DFT results

Compound, Space group, Case, Theory, Remark, Result, measured
ordered GaTe0.5S0.5, Fmmm, P = 4 GPa, DFT-PBEsol, -, V/N 21.3 Å³ per atom, -
Pb2SnTi3O9, P-3m1, -, PBE+U, -, direction-averaged hole mass mh (harmonic mean) 0.435 m_0, -
Y3Sc2GaN6, P3m1, -, DFT-PBEsol, doubtful: it includes the strain energy of another functional's geometry, formation energy -1.59 eV/atom, -
wurtzite ZnSe, P63mc, -2.4% biaxial strain in the (10-10) plane, DFT-PBE, -, min. optical phonon freq. at Γ (imag. as negative) 48.90 cm^-1, -
K3PBr6, Fm-3m, -, DFT-PBE, -, CBM effective mass 0.51 m_0, -
α-GeSe, Pnma, -, DFT-HSE06, -, calculated band gap 1.18 eV, band gap 1.16 eV (orthorhombic)
PtPdSnSi, Pmc21, "(010) biaxial strain, ε = -0.5%", PET-OMat-S (machine-learned potential), -, strain energy Es 0.460 meV atom⁻¹; average in-plane stress (σxx + σyy)/2 (tensile > 0) -0.797 GPa, -
La2CoSnO6, Fm-3m, -, DFT-PBEsol, doubtful: it includes the strain energy of another functional's geometry, formation energy -2.25 eV/atom, -